Simulation summary

With r2SCAN+rVV10, we obtain for C6H5Ag2BrO5S (space group P2_1/c) an average Bader volume per Ag atom of 20.5 Å³, an average Bader volume per H atom of 3.9 Å³, an average Bader volume per C atom of 9.2 Å³, an average Bader volume per O atom of 15.8 Å³, an average Bader volume per S atom of 5.2 Å³ and an average Bader volume per Br atom of 29.1 Å³.